Computed values

orthorhombic barium yttrium copper telluride (BaYCuTe3) (Cmcm), substitutional Br impurity at the Te site (6-fold site), sublattice concentration 1/18 by HSE06 (remark: doubtful: it includes the strain energy of another functional's geometry) -> substitution energy 0.3 eV
Cu3SbSe4 (I-42m), Pt substituting for Sb, 1 in 4 by r²SCAN+D3(BJ) -> substitution energy 0.5 eV
monoclinic ordered Si0.5Sn0.5 (Cm), substitutional Al impurity at the Sn site (site 5 of 5), sublattice concentration 1/15 by r2SCAN (remark: doubtful) -> substitution energy 0.2 eV
tetragonal Ga2S2Se (I41md), substitutional Al impurity at the Ga site, sublattice concentration 1/12 by r2SCAN -> substitution energy -1.0 eV